Calculated properties

Compound; Space group; System; Functional; Remark; Result
wurtzite GaN alloyed with Li and Zr at 8.33% and 16.7% of the cation sites, respectively; -; fully relaxed Ga₃₆Zr₈Li₄N₄₈ supercell, one special quasi-random structure; LDA; not checked against measurements; thickness-extensional coupling factor squared, k_t² 11.1 %
Cd/InSe monolayer with one upper-face Se monovacancy (one Cd atom, no substrate); -; initial adsorption site, atom arriving from below; r²SCAN+rVV10; this method missed its lab check; atom height above the monolayer mid-plane -5.39 Å
addition reaction Mo((CH₃)₃CN)2(N(CH₃)₂)2 + CH₃OH → Mo((CH₃)₃CNH)((CH₃)₃CN)(N(CH₃)₂)2(CH₃O) in the gas phase; -; -; transition-state theory with Eckart tunneling on PW6B95-D3(BJ)//ωB97X-D3(BJ); "not checked against measurements; may be far slower at low pressure"; "decadic logarithm of the reaction rate constant in cm³ per molecule per second at 100 °C in the high-pressure limit -22.4; decadic logarithm of the reaction rate constant in cm³ per molecule per second at 200 °C in the high-pressure limit -21.1; decadic logarithm of the reaction rate constant in cm³ per molecule per second at 300 °C in the high-pressure limit -20.1; decadic logarithm of the reaction rate constant in cm³ per molecule per second at 400 °C in the high-pressure limit -19.4"
cobalt at a Σ3 (112)[1-10] symmetrical tilt grain boundary in face-centered cubic copper; -; taking the place of copper atoms, 3.19 solute atoms per square nanometre; PBEsol + Landauer transport; "the same calculation in r2SCAN missed its lab check on pure metals' clean boundaries; the solute hardly binds there; the solute's site lies off the boundary plane; the functionals differ widely on the added resistance; what a magnetic solute adds depends strongly on the functional; may not be converged"; "increase in resistance-area product over the clean boundary 0.262 fΩ m²; areal resistance 0.366 fΩ m²; mean electron reflectance 29.2 %; ballistic Landauer conductance per unit area 0.7986 ×10¹⁵ S/m²"
amorphous In-Ga mixed oxide with a molar In-to-Ga ratio of 1:5; -; "Ga atom (bonded to 4 O; to 5 O without the defect; 2.36 Å from the defect) at an O vacancy holding two H (charge 0; as two H on metals; the missing O was bonded to 1 In and 2 Ga; nearest metals Ga at 2.0 Å, In at 2.0 Å, Ga at 2.4 Å, Ga at 3.0 Å and Ga at 3.2 Å)"; r2SCAN; "such values missed their lab check; a learned potential made the glass"; "⁷¹Ga quadrupole coupling constant (C_Q) 41.6 MHz; EFG asymmetry parameter η 0.34"
CH₃Br on a ScSi(010) surface terminated by both Sc and Si atoms (indexed with c < a < b); -; -; optB88-vdW//rev-vdW-DF2; the same calculation in rev-vdW-DF2 missed its lab check; "adsorption energy E_ads (negative = bound) -0.78 eV; E_f [CH₄(g)/HBr(g)/H₂(g) reference] -0.04 eV"
near-interfacial B_i defect in an a-SiO₂/a-InGaZnO₄ stack; -; on the a-SiO₂ side, 0.6 Å from interface 2, bonds to O: 3 at charge +3, 3 at charge +1; TASK; "one site in one model; includes a wider rearrangement of the stack; the defect moves or rebonds away from this site; not converged with the cell's size; an unsure charge correction; the same calculation in HSE06 missed its lab check"; disproportionation energy U_eff for 2 D^q → D^(q+1) + D^(q−1), q = +2 -2.87 eV
amorphous SiO₂ with surface densities of 2.1 OSi(CH3)3 and 2.1 OH per nm²; -; "F atom (in C2HF3O2; bonded to C; one of 3 alike) of reacted CF3COOH (turned into C3H4F3O2 (with CH3 from the slab, on Si)), areal coverage of 0.69 per square nanometer"; HSE06 ΔSCF on r²SCAN+rVV10 geometries; "not checked against measurements; one small patch, and a learned potential made the glass; the surface is metastable, as it has a lower form; other products may be lower"; F 1s core-level shift (CLS) from the line of F bound to C in gas-phase CF₃COOH -1.65 eV
aqueous [MoO(H3SiO4)(OH)2(H2O)2]; -; "octahedral, doublet, ligand bound by 1 O, protonated at O ×3; ligand, in any protonation state: silicate"; ωB97M-V/SMD//B3LYP-D4 with 12 explicit outer waters; -; total IAO charge of the explicit outer hydration shell 0.16 e
hydroxylated monoclinic ZrO2(-111), with 4.5 bridging OH per nm²; -; ordered monolayer of the aminosilane C12H29NSi (O-H* + R-SiMe2(NMe2) → O-SiMe2R* + HNMe2, R = octyl), 2.25 molecules per nm², 1 per cell; BEEF-vdW on rev-vdW-DF2 geometries; "not checked against measurements; includes a rearrangement of the surface"; reaction energy per molecule relative to the uncoated surface and gas-phase molecules (negative = favorable) -1.40 eV
H interstitial in amorphous In-Al-Zn-O (In:Al:Zn = 3:1:2); -; 154-atom supercell, sample 6, EF at the CBM, referenced to ½H₂; DD-PBE0; "a learned potential made the glass; the activation energy is too high, to judge by measurements on In-Ga-Zn oxides"; E_f + Em (lowest formation energy, long-range migration barrier), q = +1 0.53 eV
the gas-phase silylation Ti(N(CH3)2)4 + SiH2Cl2 → Ti(N(CH3)2)3(SiHCl2) + HN(CH3)2; -; -; transition-state theory with Eckart tunneling on PBE0-D3(BJ)//ωB97X-D3(BJ); "not checked against measurements; part of the path wasn't followed, so the barrier may be higher"; "decadic logarithm of the reaction rate constant in cm³ per molecule per second at 100 °C in the high-pressure limit -25.2; decadic logarithm of the reaction rate constant in cm³ per molecule per second at 200 °C in the high-pressure limit -23.2; decadic logarithm of the reaction rate constant in cm³ per molecule per second at 300 °C in the high-pressure limit -21.8; decadic logarithm of the reaction rate constant in cm³ per molecule per second at 400 °C in the high-pressure limit -20.9"
fluorinated bixbyite In₂O₃(111) at a bridging F coverage of 3.4 nm⁻²; -; "F atom (in C5HF6O2; bonded to C; one of 6 alike) of reacted hexafluoroacetylacetone (enol) (split into C5HF6O2 (on In) and H (on O)), areal coverage of 0.56 per square nanometer"; r²SCAN on r²SCAN+rVV10 geometries; other products may be lower; "Q_Bader of F (ground state) -0.67 e; atoms-in-molecules (AIM) charge on F with the core vacancy present and its charge counted 0.06 e; adsorbate's uptake of Bader electrons in response to core ionisation (overstates the charge transfer) 0.09; initial-state F 1s CLS range over like atoms (max − min) 0.52 eV"
TaN; P-6m2; P trapped at a vacancy of Ta, P next to 2 N; r2SCAN; -; "P Bader charge 0.45 e; P Bader volume 12.7 Å3"
amorphous In-Ga-Zn oxide (In:Ga:Zn = 3:2:1); -; "Zn atom (neighbours O at 1.91, 1.91 and 2.09 Å; H at 1.64 Å; nearest metal Zn at 3.05 Å; 1.64 Å from the defect) at interstitial H (charge -1; as H on metal; nearest metals Zn at 1.6 Å, In at 1.9 Å, In at 2.8 Å, Ga at 3.1 Å and In at 3.4 Å)"; LAK ΔSCF on r²SCAN geometries; "not checked against measurements; a learned potential made the glass; usually not the lowest form at this charge; includes a lasting rearrangement of the glass; without the cell's charged background, about 0.2 eV higher per unit of positive charge"; Zn 2p core-level binding energy shift relative to the Zn average in the defect-free film -0.08 eV
elementary step CHC* → CH* + C* on Ti₅Si₃(0001) with mixed Si/Ti termination; -; -; harmonic transition-state theory on optB88-vdW//rev-vdW-DF2; "the same calculation in rev-vdW-DF2 missed its lab check on barriers; the program warned about an electronic state"; "log10 of the forward rate constant in s⁻¹ at 200 °C -6.4; log10 of the forward rate constant in s⁻¹ at 300 °C -2.9; log10 of the forward rate constant in s⁻¹ at 400 °C -0.4"
reaction SiHCl3* → SiHCl2* + Cl* on Si-terminated PtSi(011) (axes b < a < c) precovered with 3.8 PF3 per nm²; -; periodic surface cell of 1.58 square nanometres; rev-vdW-DF2; "this method missed its lab check on clean surfaces' barriers; the layer has a lower arrangement that the search missed; the barrier may be too high, as the path starts above the reactants' lowest state; the layer rearranges into a higher form than its reference, and a lower one may exist; the saddle is mainly another motion than the bond's breaking"; "Ea from the adsorbed reactant 0.82 eV; transition-state level on the energy profile, with the gas-phase reactant as zero 0.37 eV"
fluorinated α-Al2O3(0001), with 15.3 bridging F per nm²; -; recoil ejection of F from the surface, kick 50° from the outward normal at a random open azimuth to the F atom, which has 2 F-Al bonds to the surface and is outermost, 1.37 nm² cell at 0 K, one trajectory after a recoil of 13.18 eV; r²SCAN molecular dynamics; -; "atomic-sphere-projected spin magnetic moment of the fluorine at 7.28 fs into the trajectory 0.00 μB; atomic-sphere-projected spin magnetic moment of the fluorine at 15.13 fs into the trajectory 0.00 μB; atomic-sphere-projected spin magnetic moment of the fluorine at 23.52 fs into the trajectory 0.00 μB; atomic-sphere-projected spin magnetic moment of the fluorine at 31.73 fs into the trajectory 0.00 μB; atomic-sphere-projected spin magnetic moment of the fluorine at 42.78 fs into the trajectory 0.21 μB; atomic-sphere-projected spin magnetic moment of the fluorine at 53.5 fs into the trajectory 0.28 μB"
ordered Hf₀.₅Zr₀.₅O₂; No. 7; Ta substituting for Hf complexed with Si substituting for Hf, polar orthorhombic phase, Hf and Zr in alternate (001) planes, charge +1, atom: O with 1 Si at 1.70 Å, 2 Zr at 2.20 to 2.39 Å and 1 Hf at 2.79 Å, 1.7 Å from the defect; HSE06 ΔSCF on r²SCAN geometries; such values missed their lab check; "ΔEB(O 1s) relative to the same site in the perfect lattice 0.48 eV; O 1s binding energy minus its site-averaged value in the defect-free lattice 0.72 eV"
incoming H atom adsorbed on Ir(111) with 3.9 CO per nm² already on the surface; -; periodic surface cell of 1.03 square nanometres; rev-vdW-DF2; -; "q_ads (Bader) -0.07 e; adsorption-induced work function shift Δφ 0.00 eV; top harmonic vibrational frequency of the adsorbed species 2115 cm-1"
Si; -; Cr interstitial complexed with Zn on a lattice site, charge 0, spin 2, about Cs symmetry, nucleus: Zn with 4 Si at 2.28 to 2.53 Å and 1 Cr at 2.45 Å, part of the defect, 2.45 Å from the atom with the most spin; HSE06; -; "CQ(⁶⁷Zn) -37.8 MHz; EFG asymmetry parameter η 0.77; net spin within the atom's Voronoi cell -0.037 electrons; PAW-sphere s spin population of the atom -0.003 electrons; site-projected net spin of p character (PAW sphere) -0.027 electrons; d-orbital spin population in the atom's PAW sphere 0.005 electrons"
MoBr₄/SiH₃CH₃ thermal ALD of Mo₅Si₃ (MoBr₄ dosed first) on Si-terminated Mo₅Si₃(110); -; doses: 10 Pa for 2 s then 100 Pa for 10 s, with 5 s purges; a mean-field microkinetic model on optB88-vdW//rev-vdW-DF2 (worse than guessing on published processes); "this model missed its lab check; growth from the precursor alone may be false; some by-products' volatility is assumed; saturation is unsure, as dense layers rebuild the surface; no growth of Mo5Si3, with solid C favoured; that may be false, as this functional puts deposition too far uphill; the outcome rests on a by-product's vapour pressure, which is very unsure"; "net Mo loading per cycle at T = 400 °C 0.00 atoms/nm²; net Si loading per cycle at T = 400 °C 0.00 atoms/nm²"
single Ti atom adsorbed at an A-type, square-microfaceted step of Ag(111); -; -; transition-state theory on PBEsol with r²SCAN+rVV10's prefactor; "the same calculation in r2SCAN+rVV10 missed its lab check on barriers; the adatom is metastable, as it's lower once it enters or rearranges the surface"; "rate constant k(25 °C) per path for descent of the step by hopping 0.17 s⁻¹; rate constant k(100 °C) per path for descent of the step by hopping 72 s⁻¹; rate constant k(250 °C) per path for descent of the step by hopping 71000 s⁻¹; rate constant k(400 °C) per path for descent of the step by hopping 3.3e+06 s⁻¹"
H/Ru(0001) (1 ML, fcc hollow); -; "C atom (in a molecule with no bond to the surface; bonded to 3 H and Si; one of 3 alike) of intact adsorbed trimethyl(pyrrolidino)silane, areal coverage of 0.99 per square nanometer"; RPBE ΔSCF on r²SCAN+rVV10 geometries; "not checked against measurements; the hole is probably overscreened in this small cell"; core-level C 1s binding-energy shift (relative to C bonded to 3 H and Si in gaseous SiMe3(NC4H8), after adding the adsorbate-free surface's work function) -0.86 eV
heavily doped AlSb (F-43m) with 1.56% substitution of Al by Mg ([Mg] = 2.7×10²⁰ cm⁻³); -; non-SOC calculation, ordered array of charge-neutral dopants, undoped r2SCAN+rVV10 cell parameters; r2SCAN; not checked against measurements; "EV(doped) − EV(undoped) with the host cores aligned 0.044 eV; unfolded weight at the valence band edge Ev 95 %; Mg contribution to the valence band maximum 0.3 %; conduction-band shift ΔEc relative to the undoped crystal, aligned at the host cores 0.022 eV; Bloch character retained by the conduction band edge 99 %; Mg character at the bottom of the conduction band 0.1 %"
non-crystalline In–Ga–Zn oxide with [In]:[Ga]:[Zn] = 1:3:6; -; "O atom (bonded to 4 Zn; 2.88 Å from the defect) at an O vacancy (charge +2; the missing O was bonded to 1 Ga and 3 Zn; nearest metals Zn at 2.0 Å, Zn at 2.5 Å, Zn at 2.8 Å, Zn at 2.8 Å and Ga at 3.0 Å)"; HSE06 on r²SCAN geometries; "such values missed their lab check; a learned potential made the glass; includes a lasting rearrangement of the glass"; ¹⁷O quadrupolar coupling constant C_Q -3.31 MHz
Ga vacancy near the interface of SiO₂ on polar GaN; -; 3.3 Å into the GaN from interface 1 (Ga-face (0001) GaN against SiO₂), site bonded to 4 N; HSE06; "one site in one model; the defect moves or rebonds away from this site"; "total spin magnetisation in charge state +3 0.00 μB; nearest N–N spacing across the vacancy for q = +3 1.11 Å"
(-111) HfF₄; -; reaction Hf* + 4 F* + 2 SiCl4(g) → Hf vacancy + HfF2Cl2(g) + 2 SiFCl3(g) at a top Hf atom (originally bonded to 6 F), in-plane supercell area: 1.78 nm2; rev-vdW-DF2//r²SCAN+rVV10; r2SCAN+rVV10 missed its lab check on which materials etch; energy of the overall reaction per atom removed 1.81 eV
tetragonal ordered Mg₀.₅Zn₀.₅Se; No. 115; P substituting for Zn, ordered alloy; DD-RSH-CAM; a charge may not be stable; "transition level ε(+3/+2) measured from the VBM 0.88 eV; transition level ε(+3/+2) measured down from the CBM 2.87 eV; transition level ε(+2/+1) measured from the VBM 1.05 eV; transition level ε(+2/+1) measured down from the CBM 2.71 eV"
B interstitial at the metastable configuration of the coincidence-lattice interface between Al-terminated θ-CuAl₂(001) and N-terminated WC-type TaN(0001); -; 1.08 nm² of interface per solute atom, surface cell ratio 3:15, relative rotation 15°, residual TaN strain 0.1% / -3.7%; r2SCAN; "not checked against measurements; an idealized interface, with no sites tried inside the TaN; the clean interface may be only metastable; a lower structure may exist"; energy of the solute at its most stable segregation site minus that at an interstitial site in bulk CuAl₂ -0.51 eV
Ge(110) surface with each topmost Ge atom bonded to one H atom; -; "etch step (*Ge)(*GeH)GeBr2 → the surface without it + GeBr2(g) (GeBr2 leaving; once the site has reacted with 1 HBr), lateral cell size: 1.36 nm²"; HSE06-D3(BJ)//r²SCAN+rVV10; its k-points omit Γ, so the gap may be too wide; "calculated Eg of the thin slab before reaction, surface states included 1.83 eV; energy of the highest occupied state of the initial slab, referenced to vacuum -5.56 eV; E_LUMO (slab, before reaction, vs. vacuum) -3.73 eV; calculated electronic band gap of the thin slab model at the end of the step, including surface states, with any evolved gas removed 1.76 eV; highest occupied eigenvalue of the reacted slab, referenced to the vacuum level, with no gas-phase products present -5.18 eV; bottom of the slab's unoccupied states relative to vacuum at the end of the step, with any evolved gas removed -3.42 eV"
ordered inverse spinel SnZn₂O₄; No. 91; Cd substituting for Zn, Wyckoff position 4c, coordinated by 4 O at an average distance of 1.99 Å; r2SCAN; -; Bader charge on Cd for defect charge state q = 0 1.30 e